Task: estimate the PET-OMat-S (machine-learned potential) result for tetragonal LaNi4Zn2 (I4/mmm, #139).
Answer: softest optical mode frequency at q = 0 (negative if unstable) 78.24 cm-1

Task: estimate the optB86b-vdW result for Mg2Al2S3Te2 (P-3m1).
Answer: softest optical mode frequency at q = 0 (negative if unstable) 31.72 cm-1

Q: What does MACE-MPA-0 (machine-learned potential) give for rhombohedral Y2Ir3Zn (R-3m, #166)?
A: The softest optical mode frequency at q = 0 (negative if unstable) is 67.80 cm-1.

Task: estimate the HISS result for LaRu2GeAs (I4mm).
Answer: softest optical mode frequency at q = 0 (negative if unstable) 118.2 cm-1